Computed values

According to DFT (r2SCAN), Hf₂FeTe [P6₃/mmc, hexagonal] (remark: the magnetic order is undecided) has a magnetic moment of 0.00 μB/atom.